DFT results

r2SCAN+rVV10 run on α-cristobalite SiO2(101) with 4.9 single silanols per nm², band of the O-H stretch of weakly hydrogen-bonded OH bonded to Si (the higher in wavenumber of 2 such; one mode per cell) at the reacting site after the step Hf-O-H* + AlMe3 → Hf-O-AlMe2* + CH4 (earlier: HfCl4 binds at O-H and loses Cl as HCl, then H2O replaces the grafted group's Cl with OH, releasing HCl (three times)), 1.6 nm² cell (remark: not checked against measurements; the product may have lower forms) finished: out-of-plane IR intensity per cell = 14 km/mol